We ran r²SCAN+rVV10 on a polar o-phase (Pca21) HfO$_{2}$ (101) film with 8 layers of metal ions and vacuum on both sides (top and bottom surfaces each with 3 NH replacing oxygen per 36 Å² cell, polar direction c) (remark: not checked against measurements; it may have no barrier to the lower form; only metastable) and found that its polar displacement in the film's middle as a share of the bulk's (along the bulk's direction) is 48 %, its polar displacement of the cations relative to the anions in the film's middle (in-plane magnitude) is 0.148 Å and its polar displacement of the cations relative to the anions in the film's middle (toward the positive face) is 0.054 Å.